According to r2SCAN on HSE06 geometries, Ge on Si's site next to interstitial Fe in diamond cubic Si (Fd-3m) (charge +1, spin 3/2, about Cs symmetry, nucleus: Fe with 9 Si at 2.41 to 2.79 Å and 1 Ge at 2.83 Å, part of the defect and with the most spin) has a net unpaired spin inside the atomic Voronoi polyhedron of 2.577 electrons.